Computed values

compound & space group & case & functional & remark & result \\
\hline
Ti & P63/mmc & Ni migration by the interstitial mechanism & PBEsol on r2SCAN geometries & not checked against measurements; activation energies built on it missed their lab check & diffusion barrier along [001] 0.11 eV \\
TiSi & Pnma & Mo migration by the vacancy mechanism, on Ti's site, paired with a vacancy of Ti, axes b < c < a & RPBE on r2SCAN geometries & not checked against measurements; activation energies built on it missed their lab check & diffusion barrier along [010] 3.60 eV; upper bound on the migration barrier for three-dimensional diffusion 3.79 eV; maximum saddle-point energy of the dopant-moving jumps, with the lowest dopant–vacancy pair as zero 3.60 eV \\
zinc blende aluminium arsenide & - & migration of the Zn interstitial, path: the lowest for long-range travel, charge 0 & HSE06 hybrid DFT & not checked against measurements & migration energy 1.08 eV \\
tungsten silicide (WSi₂) & I4/mmm, tetragonal & vacancy-mediated Y diffusion, on W's site, paired with a vacancy of W & RPBE on r2SCAN geometries & not checked against measurements; an upper bound; activation energies built on it missed their lab check & barrier to migration parallel to the (001) plane 5.74 eV; upper bound on the migration barrier for three-dimensional diffusion 8.91 eV; maximum saddle-point energy of the dopant-moving jumps, with the lowest dopant–vacancy pair as zero 5.52 eV \\
IrO2 & P42/mnm & Ta migration by the interstitial mechanism & optB86b-vdW on r2SCAN geometries & not checked against measurements; a structure wasn't relaxed in its final electronic state & diffusion barrier along [001] 0.83 eV; 3D migration barrier 1.07 eV; formation energy of the highest transition state for Ta migration, referenced to bulk Ta 1.04 eV \\
Ta & Im-3m & He migration by the interstitial mechanism, path: the lowest for long-range travel & DFT (PBEsol) & - & migration energy 0.10 eV \\
N₆Ta₅ & P6₃/mcm, hexagonal & migration of the Re interstitial & RPBE on r2SCAN geometries & not checked against measurements; a lower path may be missing; may be a little too low, as the path may rely on the cell's periodic images & barrier to migration parallel to the (001) plane 3.40 eV; upper bound on the migration barrier for three-dimensional diffusion 4.69 eV; formation energy of the highest transition state for Re migration, referenced to bulk Re 8.02 eV \\
zirconium(IV) carbide (ZrC) & Fm3̄m, cubic & vacancy-mediated Zn diffusion, on Zr's site, paired with a vacancy of Zr & optB86b-vdW on r2SCAN geometries & not checked against measurements; a lower path may be missing; activation energies built on it missed their lab check & 3D migration barrier 4.54 eV; maximum saddle-point energy of the dopant-moving jumps, with the lowest dopant–vacancy pair as zero 3.13 eV \\